First-principles data

monoclinic HfO2 (P21/c), Sn on Hf's site next to interstitial N, charge 0, spin 1/2, about C1 symmetry; HSE06; net spin on all the Hf atoms 0.03 electrons; net spin on all the N atoms 0.54 electrons; net spin on all the O atoms 0.44 electrons; net spin on all the Sn atoms 0.00 electrons